DFT results

According to TASK, interstitial O near the interface of amorphous HfO2 on amorphous In3GaZn2O8 (0.3 Å into the amorphous In3GaZn2O8 from interface 2, bonded to 1 Hf + 1 In + 1 O at charge 0, bonded to 2 Hf + 1 In at charge -2) (remark: one site in one model; a metastable level in HSE06; the glass itself may hold the carrier; not converged with the cell's size; its depth differs with its charge; the same calculation in HSE06 missed its lab check) has a 0/-1 trap level above the valence band edge of amorphous In₃GaZn₂O₈ of 1.92 eV and a -1/-2 trap level above the valence band edge of amorphous In₃GaZn₂O₈ of 0.58 eV.